Calculated properties

r2SCAN meta-GGA predicts that hexagonal Y-Sc compound YSc₃ in P6̄m2 has a calculated Eg of 0.0 eV.
HSE06 hybrid DFT gives tetragonal CdMgSi₂P₄ in I4̄ a calculated Eg of 2.1 eV.
HSE06 hybrid DFT gives hexagonal calcium chromium nitride Ca₃CrN₃ in P6₃/m a calculated Eg of 0.0 eV.
r²SCAN+U predicts that monoclinic Pu₃O₅N in C2/c has a calculated Eg of 0.0 eV.
r²SCAN+rVV10 gives tetragonal strontium manganese antimonide SrMnSb₂ in P4/nmm a calculated Eg of 0.0 eV.
HSE06 hybrid DFT gives C10H21NO7Zn in P-1 a calculated Eg of 6.6 eV.
HSE06 hybrid DFT gives RaPbZrTiO6 in P4mm a calculated Eg of 3.1 eV.
HSE06 hybrid DFT predicts that monoclinic lithium aluminum chloride in P2₁/c has a calculated Eg of 7.1 eV.
HSE06 hybrid DFT predicts that KCoRuCl6 in C2 has a calculated Eg of 2.1 eV.
HSE06 hybrid DFT gives CsAgZnSe2 in Cmme a calculated Eg of 2.8 eV.
HSE06 hybrid DFT gives AcUN3 in Pm-3m a calculated Eg of 2.1 eV.
HSE06 hybrid DFT predicts that monoclinic CH₂ClHgN₅ in P2₁/c has a calculated Eg of 4.0 eV.
r2SCAN meta-GGA predicts that tetragonal Ba-Pd-Au-In compound BaPdAuIn₂ in P4/nmm has a calculated Eg of 0.0 eV.
HSE06 hybrid DFT gives triclinic C₁₄H₁₀F₂O₄S₂ in P1̄ a calculated Eg of 3.2 eV.
HSE06 hybrid DFT gives monoclinic SrRaSiS₄ in P2₁/m a calculated Eg of 4.2 eV.
HSE06 hybrid DFT predicts that KCePo2 in R-3m has a calculated Eg of 1.9 eV.